According to mTASK, Hf₂MoPd(110) surface (Fm3̄m, #225) (11.5-Å-thick slab) has a work function of 3.73 eV. At the r2SCAN meta-GGA level, B2 FeSi(110) surface (9.7-Å-thick slab) shows a work function of 4.98 eV. According to v2-sregTM, FeSi-type PdAl(110) surface (13.7-Å-thick slab) has a work function of 4.63 eV. At the AM05 level, the (10-10) surface of TaRu5 (P-62m) (16.4 Å film) shows a work function of 4.25 eV. According to r2SCAN+D3(BJ)-ATM, Ag₅Al₃(112̄0) surface (R3m, #160) (7.3-Å-thick slab) has a work function of 4.27 eV. At the HSE06 hybrid DFT level, Ca₂LaGa₆(101̄0) surface (P6/mmm, #191) (12.7-Å-thick slab) shows a work function of 4.21 eV. According to r2SCAN meta-GGA, the (010) surface of In4GaTe5 (Immm) (9.2 Å film) has a work function of 4.58 eV. According to optB88-vdW, LaIrSn₃(100) surface (I4mm, #107) (4.8-Å-thick slab) has a work function of 4.05 eV. At the DFT-LDA level, the (110) surface of Sc2NiAg (P4/mmm) (6.7 Å film) shows a work function of 3.64 eV. According to r2SCAN meta-GGA, the (11-20) surface of GdGa2 (P6/mmm) (6.3 Å film) has a work function of 4.25 eV. At the DFT (PBEsol) level, HfNb₂CN₂(110) surface (I4mm, #107) (11.1-Å-thick slab) (remark: doubtful) shows a work function of 3.07 eV. According to r2SCAN-L, I substituting for Se (6-fold site) in a sheet of Bi2Se2Te (1 in 14) (remark: doubtful) has a work function of 3.99 eV.